Computed values

Mg migration along the Σ5 (210)[001] symmetric tilt grain boundary in fcc Cu by r²SCAN (remark: this method missed its lab check) → activation energy including any defect formation (along [001]) 1.33 eV, activation energy including any defect formation (along [1-20]) 1.33 eV
SiH₃ coadsorbed with acac on Ir(211) (acac preadsorbed at 1.6 nm⁻²), 1.82 nm² cell, acac: acetylacetonate by optB88-vdW//rev-vdW-DF2 (remark: the same calculation in rev-vdW-DF2 missed its lab check on clean surfaces; a bond is so stretched that an adsorbate may be little more than its pieces; the layer rearranges into a higher form than its reference, and a lower one may exist; an adsorbed state may be short-lived; the layer has a lower arrangement that the search missed; the search may have missed a lower arrangement of the layer) → formation energy (against SiH4(g) and H2(g)) -2.04 eV
rupture of the Si–N bond of Si(OH)₂F-NHSiH₃ (a molecular model of silicon nitride) by the OH⁻ anion together with the N(CH₃)₄⁺ cation in water, 3 further explicit waters, etchant at 1 mol/L, its parts already together, associative path by LC-ωPBE-D3(BJ)/SMD//B3LYP-D4 (remark: this method missed its lab check) → Gibbs energy of the reactant complex relative to the separated reactants (25 °C) -35.7 kJ/mol, Gibbs energy of the first transition state relative to the separated reactants (Si-O forms and 2 H transfers, 25 °C) 30.9 kJ/mol, Gibbs energy of the first intermediate relative to the separated reactants (adduct, 25 °C) -26.2 kJ/mol, Gibbs energy of the second transition state relative to the separated reactants (H transfer, 25 °C) 11.8 kJ/mol, Gibbs energy of the second intermediate relative to the separated reactants (adduct, 25 °C) 6.1 kJ/mol, Gibbs energy of the third intermediate relative to the separated reactants (adduct, 25 °C) -4.9 kJ/mol
cubic OsAl (space group Pm-3m, No. 221), vacancy-mediated migration of Cu, on Os's site, paired with a vacancy of Os, rich limits set by the pure elements or spontaneous vacancies, ignoring other compounds by optB86b-vdW on r2SCAN geometries (remark: the same calculation in r2SCAN missed its lab check; an upper bound; diffusion in real samples may be far faster) → activation energy of diffusion with equilibrium vacancies (Os-rich) 4.08 eV, activation energy of diffusion with equilibrium vacancies (Al-rich) 3.34 eV
monoclinic ZrO₂ (space group P2₁/c, No. 14), Ca on the Zr site paired with C on the O site, charge -2, on the O site with 3 Zr at 2.05 to 2.16 Å, atom: O with 2 Zr at 1.98 to 2.11 Å and 1 Ca at 2.22 Å, 2.2 Å from the defect by r²SCAN → Bader charge of O (ground state) -1.31 e, change in the Bader charge of O (from the perfect crystal) -0.01 e
Ti(OiPr)4 adsorbed on bare rutile TiO2(110), coverage 0.65 per nm², intact by ωB97M-V//r2SCAN+rVV10 (remark: not checked against measurements; depends on the slab's thickness; at best metastable, as a reacted form is lower in r2SCAN+rVV10) → adsorption energy (negative if bound) -2.83 eV
gaseous BH(OMe), name: hydrido(methoxo)boron by G0W0@ωB97X-D3(BJ)//ωB97X-D3(BJ) (remark: not checked against measurements) → binding energy of occupied level 1 (counted from the highest, with levels of like energy grouped) 8.1 eV, binding energy of occupied level 2 (counted from the highest, with levels of like energy grouped) 12.6 eV, binding energy of occupied level 3 (counted from the highest, with levels of like energy grouped) 13.1 eV, binding energy of occupied level 4 (counted from the highest, with levels of like energy grouped) 13.4 eV, binding energy of occupied level 5 (counted from the highest, with levels of like energy grouped) 14.1 eV, binding energy of occupied level 6 (counted from the highest, with levels of like energy grouped) 14.7 eV
amorphous indium gallium oxide with an atomic In:Ga ratio of 1:2, In atom (bonded to 6 O; 3.91 Å from the defect) at an O vacancy holding one H (charge +1; as H on metal; the missing O was bonded to 2 In and 1 Ga; nearest metals Ga at 1.9 Å, In at 2.7 Å, Ga at 3.0 Å, Ga at 3.2 Å and In at 3.2 Å) by HSE06 on r2SCAN geometries (remark: such values missed their lab check, which had only other elements; a learned potential made the glass) → quadrupole coupling C_Q of ¹¹⁵In -194 MHz